Calculations on a C atom (in C2H6OSSb; bonded to 2 H, O and C) of the adsorbed product of the step O-Sb(OEt)2* + H2S → O-Sb(OEt)(SH)* + EtOH (earlier: Sb(OEt)3 binds at O-H and loses OEt as EtOH) on α-cristobalite SiO2(101) with 4.9 single silanols per nm² (coverage 0.61 per nm²) with r2SCAN on r2SCAN+rVV10 geometries (remark: the product may have lower forms) yield a ground-state q_Bader(C) of 0.47 e.
Calculations on a C atom (in C4H10AlO; bonded to 3 H and Al) of the adsorbed product of the step O-H* + AlMe2(OiPr) → O-AlMe(OiPr)* + CH4 on hydroxylated m-HfO2(-111) termination (per nm²: 2.3 terminal OH, 2.3 μ-OH, 2.3 H2O) (coverage 0.76 per nm²) with r2SCAN on r2SCAN+rVV10 geometries (remark: the product may have lower forms) yield a ground-state q_Bader(C) of -0.68 e, an atoms-in-molecules (AIM) charge on C with the core vacancy present and its charge counted of -1.35 e and a number of electrons gained by the adsorbate on core-hole formation from Bader analysis, which overestimates the charge transfer of 0.12.